Calculated properties

crystal & symmetry & case & method & remark & result \\
\hline
a-GaZnO (Ga:Zn = 1:2) & - & O atom (bonded to 2 Ga and 1 Zn; 3.68 Å from the defect) at interstitial H (charge -1; as a hydroxyl; nearest metals Zn at 2.4 Å, Ga at 2.6 Å, Zn at 2.6 Å, Ga at 2.6 Å and Zn at 3.0 Å) & r²SCAN & not checked against measurements; a learned potential made the glass; metals trap two of the electrons, and in HSE06 such forms are almost never as stable as charge +1; without the cell's charged background, about 0.2 eV higher per unit of positive charge; with the core hole its sign may differ & initial-state ΔBE(O 1s) vs. the O mean in the defect-free film 0.04 eV; defect-induced initial-state shift in the O 1s binding energy of the same atom 0.16 eV \\
HNMe2 adsorbed on Ge(110), with one H on each top Ge atom & - & molecularly adsorbed at 0.74 per nm² & r2SCAN+rVV10 & - & net charge of the adsorbed species by Bader partitioning 0.01 e; adsorption-induced vacuum level shift -0.36 eV \\
near-interface carbon interstitial in Al$_2$O$_3$/4H-SiC(0001) & - & 4.0 Å into the amorphous Al$_2$O$_3$ from interface 2, the C face, (000$\bar{1}$), of 4H-SiC against Al$_2$O$_3$, bonded to 1 Al + 2 O at charge +2, bonded to 5 Al at charge -4 & HSE06 & one site in one model; the defect moves or rebonds away from this site; its depth differs with its charge & net spin magnetic moment in charge state -4 0.00 Bohr magnetons; minimum bond length at the C atom (C–Al bond), charge state -4 1.883 Å; net atomic charge on the C atom from IAO population analysis, charge state -4 -1.23 e \\
α-cristobalite SiO$_2$(101) with single silanols (one OH per surface Si) at 4.9 per nm² & - & reaction O-Sb(NMe2)2* + H → O-Sb(NMe2)(NMeCH2)* + H2 (hydrogen abstraction by a radical; following O-H* + Sb(NMe2)3 → O-Sb(NMe2)2* + HNMe2; the grafted Sb is bonded to one O of the surface), 1.63 nm² simulation cell & r2SCAN+rVV10 & - & Bader charge of reacting C (TS) 0.36 e \\
CF2 adsorbed on TiN(111), with a full layer of F in the places of the next N & - & coverage 1.08 per nm², intact & r2SCAN+rVV10 & an idealized termination; a bond of the surface opens & net charge of the adsorbed species by Bader partitioning -0.27 e; adsorption-induced work function change 0.19 eV \\
O-vacancy defect near the interface between Al$_2$SiO$_5$ and GaN(0001) & - & at 1.1 Å from interface 2 into amorphous Al$_2$SiO$_5$ (GaN (000$\bar{1}$), N face, against Al$_2$SiO$_5$), site bonded to 2 Al plus 1 Si & HSE06 & one site in one model; a metastable level; this method missed its lab check; includes rebonding & trap energy E$_T$ − E$_v$ in GaN band-edge reference, vertical transition 0 → +1 0.22 eV; lattice relaxation energy following the vertical 0 → +1 transition 1.61 eV; ΔQ (+1/0) 5.1 amu^½ Å \\
amorphous In-Ga-Zn oxide (In:Ga:Zn = 2:3:1) & - & O atom (bonded to 2 In and 1 Zn; 3.25 Å from the defect) at an O vacancy with one H 6.0 Å away (charge -1; as H on metal; the missing O was bonded to 1 In and 2 Ga; the metals nearest to the vacant site are In at 2.0 Å, Zn at 2.3 Å, Ga at 2.5 Å, Ga at 3.0 Å and In at 3.1 Å) & LAK on r2SCAN geometries & such values missed their lab check; a learned potential made the glass; it may ionize in a larger cell; metals trap two of the electrons, and in HSE06 such forms are almost never as stable as charge +1 & oxygen-17 quadrupolar coupling C_Q 4.91 MHz \\
wurtzite AlN & P63mc & Fe on Al's site, charge -1, spin 2, about Cs symmetry, nucleus: Al with 4 N at 1.86 to 1.90 Å, 3.05 Å from the atom with the most spin & r2SCAN on HSE06 geometries & the isotropic part lacks core polarization & isotropic component of the aluminum-27 hyperfine interaction 3.35 MHz; axial part b of the aluminum-27 hyperfine interaction (A∥ = A$_{iso}$ + 2b) 0.69 MHz \\
4H-carborundum & - & O$_{i}$–B$_{Si}$, 4H polytype, charge -1, Cs symmetry, local vibrational mode: the 2nd highest of 5, mostly of atoms other than the defect's B and O & HSE06 at r2SCAN's lattice & may lie within the host's longitudinal optical band & ν$_{harm}$ 999 1/cm \\
clean Si(100)-p(2×2) buckled-dimer surface after addition of 5.1 HBr per nm² & - & recoil ejection of SiH2 from the surface, T = 0 K, supercell area 1.18 nm², outward normal recoil of the whole SiH$_2$ species, with its Si atom 2.05 Å deeper than the topmost atom and 2 Si–Si bonds to the surface & PBEsol on r2SCAN geometries & the same calculation in r2SCAN missed its lab check on differences between elements' cohesive energies & energy to remove a neutral SiH$_2$ fragment to infinity without any relaxation 5.13 eV \\
short-circuited metal-ferroelectric-metal capacitor with (001)-oriented Pca21 ZrO$_2$ and RhAl(110) electrodes & - & 8 cation monolayers, single-domain state, abrupt contacts to CsCl-type RhAl strained onto the film, P defined relative to centrosymmetric cubic fluorite & RPBE on r2SCAN+rVV10 geometries & the same calculation in HSE06 missed its lab check & electron barrier Φ$_e$ at the interface with positive bound polarization charge 1.84 eV \\
ordered Hf$_{0.5}$Zr$_{0.5}$O$_2$ & P$\bar{1}$ & Pt$_{Zr}$ defect, ordered alloy & r²SCAN & - & distance between Pt and its nearest neighbor O in the -2 charge state 1.98 Å; Pt displacement from the ideal lattice site, charge state -2 0.84 Å; distance between Pt and its nearest neighbor O in the -4 charge state 1.93 Å; Pt displacement from the ideal lattice site, charge state -4 1.39 Å \\
hydroxylated alpha-phase Al$_2$O$_3$(0001) carrying 5.1 on-top OH and 5.1 bridging OH per nm² & - & etch step *Al + *OH + HCl(g) → *Al-Cl + H2O(g) (HCl turning OH into H2O), lateral cell size: 1.37 nm² & r2SCAN+rVV10 & - & E$_{HOMO}$ − E$_{vac}$ of the slab before reaction -7.48 eV; E$_{LUMO}$ − E$_{vac}$ of the slab before reaction -1.76 eV; highest occupied energy level of the slab relative to vacuum after the reaction step and removal of any gaseous product -7.71 eV; vacuum-referenced energy of the slab's lowest unoccupied state after reaction and desorption of any volatile product -1.97 eV \\
nickel monosilicide & Pnma & defect pair of interstitial hydrogen and off-center carbon substituting for nickel, MnP structure type, 96-site supercell model, r = 2.57 Å, 1 common host neighbor, C next to 4 Si and 1 Ni, H next to 2 Ni and 2 Si & r²SCAN & not checked against measurements; may include binding to the vacancy beside C; the interaction reaches far, so further shells and periodic images may matter & binding energy of the complex (positive if association is favoured) 0.083 eV \\
charge-compensated Pr-doped tetragonal Hf$_{0.5}$Zr$_{0.5}$O$_2$ (P42/nmc) with Pr on 6.25% of cation sites and vacancies on 1.56% of O sites & - & zero pressure, one Hf$_{15}$Zr$_{15}$Pr$_2$O$_{63}$ SQS & r2SCAN+rVV10 & the tetragonal cell is distorted, and is tetragonal only on average & ⟨Z*⟩ of Pr 4.20 e; ⟨Z*⟩ of Hf 5.26 e; ⟨Z*⟩ of Zr 5.36 e; ⟨Z*⟩ of O -2.66 e \\
H-decorated V_O near the interface between Al$_2$O$_3$ and GaN(0001) & - & 1.1 Å from the Ga-face GaN (0001) interface (interface 1) into the amorphous Al$_2$O$_3$ & HSE06 & one site in one model; includes a wider rearrangement of the stack; a lower structure may be missing; not checked against measurements & E$_{pass}$ (vs. H$_2$ molecules, E$_F$ at GaN midgap, exothermic if negative) -0.33 eV \\
In-Ga-Zn oxide (amorphous, 2:1:3 metal atomic ratio) & - & In atom (bonded to 5 O; 3.04 Å from the defect) at an O vacancy (charge +2; the missing O was bonded to 2 In and 1 Zn; nearest metals Zn at 2.4 Å, Zn at 2.6 Å, In at 2.7 Å, In at 3.0 Å and In at 3.1 Å) & r²SCAN & not checked against measurements; a learned potential made the glass; without the cell's charged background, about 0.2 eV higher per unit of positive charge; with the core hole its sign may differ & initial-state ΔBE(In 1s) vs. the In mean in the defect-free film 0.17 eV; defect-induced initial-state shift in the In 1s binding energy of the same atom 0.05 eV \\
amorphous In2O3 & - & O atom (bonded to 4 In; 2.71 Å from the defect) at an O vacancy holding one H (charge +1; as H on metal; the missing O was bonded to 4 In; nearest metals In at 2.0 Å, In at 2.3 Å, In at 2.4 Å, In at 2.8 Å and In at 4.0 Å) & r²SCAN & not checked against measurements; a learned potential made the glass; without the cell's charged background, about 0.2 eV higher per unit of positive charge; with the core hole its sign may differ & initial-state ΔBE(O 1s) vs. the O mean in the defect-free film 0.88 eV; defect-induced initial-state shift in the O 1s binding energy of the same atom 0.14 eV \\
rutile titania & - & Rh$_{Ti}$ defect, charge 0, spin 1/2, about C2h symmetry, nucleus: O with 2 Ti at 1.90 to 1.96 Å and 1 Rh at 2.00 Å, 2.0 Å from the atom with the most spin, mean of 2 alike & HSE06 & - & ¹⁷O principal hyperfine coupling constant (smallest in magnitude) 0.76 MHz; intermediate-magnitude principal value of the ¹⁷O hyperfine tensor 3.16 MHz; ¹⁷O principal hyperfine coupling constant (largest in magnitude) -7.72 MHz; A$_{iso}$^core(¹⁷O) 1.17 MHz \\
pristine monoclinic HfO$_2$(001) & - & surface O atom (bonded to 2 Hf, and to Si of the adsorbate; 0.1 Å above the adsorbate-free surface's top heavy atom) beside reacted SiMe3(NHSiMe3) (split into C3H10NSi (on Hf) and C3H9Si (on O)), surface coverage 0.95 nm⁻² & r2SCAN ΔSCF on r2SCAN+rVV10 geometries & its lab check passed, but had no case like this; the surface is metastable, as it has a lower form; other products may be lower & O 1s binding energy (referenced to the vacuum level of the adsorbate-free surface, calibrated to one measured line) 536.93 eV; O 1s binding energy shift relative to the substrate peak 0.88 eV; ΔBE_initial(O 1s) vs. substrate peak 0.40 eV; final-state (screening) contribution to the O 1s binding energy shift from the substrate line 0.48 eV \\
the first transition state in the aqueous cleavage of the Si-Si bond of SiH2(OH)-SiH3 (a cluster model of silicon) by F⁻ with NH4⁺ & - & 3 further explicit waters, etchant at 1 mol/L, its parts already together, associative path; at this point: Si-F forms & ωB97M-V/SMD//B3LYP-D4 & - & Wiberg bond index (WBI) for the Si-Si bond to the departing group 0.96; IAO atomic charge at the Si centre 0.88 e; intrinsic atomic orbital (IAO) charge of the departing silicon 0.35 e; Wiberg bond order of the Si–F bond being formed 0.14 \\
In-Ga-Zn oxide (amorphous, 1:3:2 metal atomic ratio) & - & O atom (neighbours Ga at 1.82 Å (which has 4 O), Ga at 1.87 Å (4 O), In at 2.15 Å (5 O)), pristine, quenched model 7, 1 eV broadening, energies calibrated against the measured ZnO peak & r2SCAN with half a core hole & not checked against measurements; a learned potential made the glass & O K-edge σ$_{abs}$ at peak 1 of 3 0.98 Mb; O K-edge XAS peak cross-section (peak 2 of 3) 0.98 Mb; maximum cross-section of the 3rd of 3 peaks in the O K-edge absorption spectrum 0.51 Mb \\
Al3Ir surface alloy on Al(111), confined to the top layer & - & - & RPBE & the added element's arrangement is assumed & work function Φ 4.04 eV \\
gallium(III) arsenide & - & S$_{As}$–Ga$_{As}$, charge -1, atom: As with 4 Ga at 2.43 to 2.48 Å, 4.0 Å from the defect & r2SCAN ΔSCF & such values missed their lab check; one k-point can split like atoms by about 0.3 eV & As 3d core-level binding energy shift from the defect-free crystal -0.39 eV; As 3d BE shift due to initial-state effects, relative to the perfect lattice -0.37 eV; final-state contribution to the As 3d core-level shift relative to the perfect crystal -0.02 eV \\
a-GaZnO (Ga:Zn = 1:5) & - & O atom (bonded to 3 Zn; 3.07 Å from the defect) at an O vacancy with one H 2.5 Å away (charge -1; as H on metal; the missing O was bonded to 1 Ga and 3 Zn; the metals nearest to the vacant site are Ga at 1.6 Å, Zn at 1.6 Å, Zn at 1.7 Å, Zn at 2.5 Å and Ga at 3.2 Å) & LAK on r2SCAN geometries & such values missed their lab check; a learned potential made the glass; metals trap two of the electrons, and in HSE06 such forms are almost never as stable as charge +1 & oxygen-17 quadrupolar coupling C_Q 4.01 MHz \\
the fourth intermediate in the aqueous cleavage of the Si-N bond of Si(NHSiH3)(NH2)2-NH2 (a cluster model of silicon nitride) by acid hydrolysis with H3O⁺ & - & 3 further explicit waters, etchant at 1 mol/L, associative path; at this point: adduct & ωB97M-V/SMD//B3LYP-D4 & - & WBI of the Si–N bond to the leaving group 0.43; IAO atomic charge at the Si centre 1.74 e; intrinsic atomic orbital (IAO) charge of the departing nitrogen -0.76 e; Si-O WBO (newly formed bond) 0.74 \\
one adsorbed V atom on an Rh(110) substrate & - & - & PBEsol & functionals disagree on its spin & d$_{min}$(adatom–Rh) at the saddle point of the lowest-energy hopping path 2.22 Å; adatom height at the transition state of the easiest hop, relative to the clean surface's outermost atom 0.91 Å; Bader charge at the transition state of the lowest-barrier hop 0.97 e; absolute value of the Hirshfeld-projected spin moment on the adatom, easiest-hop TS 0.00 Bohr magnetons \\
gaseous GaMe(OH) & - & name: hydroxo(methyl)gallium & G0W0@ωB97X-D3(BJ)//ωB97X-D3(BJ) & not checked against measurements & ionization energy of occupied level 7, counted from the highest, degenerate levels grouped 14.3 eV; ionization energy of occupied level 8, counted from the highest, degenerate levels grouped 16.4 eV; ionization energy of occupied level 9, counted from the highest, degenerate levels grouped 22.3 eV; ionization energy of occupied level 10, counted from the highest, degenerate levels grouped 26.1 eV; ionization energy of occupied level 11, counted from the highest, degenerate levels grouped 30.0 eV \\
layered hexagonal (held flat) AlN with Zn on 8.33% of the cation sites and Sn on 8.33% of the cation sites & - & stress-free, one quasi-random Al40Zn4Sn4N48 cell & r2SCAN+rVV10 & - & effective coordination number around N 4.4; mean bond length at N sites 1.961 Å \\
a-InGaO (In:Ga = 3:1) & - & O atom (bonded to 3 In and 1 Ga; 3.41 Å from the defect) at interstitial H (charge -1; as a hydroxyl; nearest metals In at 2.5 Å, In at 2.5 Å, In at 2.8 Å, In at 3.0 Å and In at 3.3 Å) & HSE06 on r2SCAN geometries & such values missed their lab check; a learned potential made the glass; it may ionize in a larger cell; metals trap two of the electrons, and in HSE06 such forms are almost never as stable as charge +1; includes a lasting rearrangement of the glass & oxygen-17 quadrupolar coupling C_Q 2.40 MHz \\
the gas-phase reaction CH2CNCCH → CH2CN + CHC & - & - & a collision-limit estimate on ωB97M-V//PBE0-D3(BJ) with Lindemann falloff & not checked against measurements; unsure, as CCSD(T) disagrees & upper bound on the rate constant as log10(k/s⁻¹), 300 °C, 100 Pa N$_2$ -15.4 \\
Ge(001)-(2×1):H & - & reaction Ga(CH3)3(g) + H* → Ga(CH3)2* + CH4(g) (exchange with a surface group; the two bonds swap partners) at a surface Sn atom next to Ge, 2.56 nm² simulation cell & rev-vdW-DF2//r2SCAN+rVV10 & not checked against measurements & activation energy with respect to the adsorbed reactant 0.69 eV; transition-state energy relative to the separated reactants 0.23 eV; E$_b$,rev referenced to the adsorbed products 1.64 eV; overall kinetic barrier for reaction and desorption (largest cumulative climb between any state and a later one) 0.69 eV \\